Calculated properties

formula, functional, remark, ΔE_rxn (electronic) [eV], Gibbs free energy of reaction at 200 °C and 1 bar partial pressure of each gas [eV], Gibbs free energy of reaction at 300 °C and 1 bar partial pressure of each gas [eV], Gibbs free energy of reaction at 400 °C and 1 bar partial pressure of each gas [eV]
the reaction Mo(PhMe)2(g) + 6 CH3CH2OH(g) → Mo(s) + 6 CH3CHO(g) + 7 C2H4(g), rev-vdW-DF2, "this method missed its lab check, putting depositions too far uphill", 6.65, 0.67, -0.39, -1.44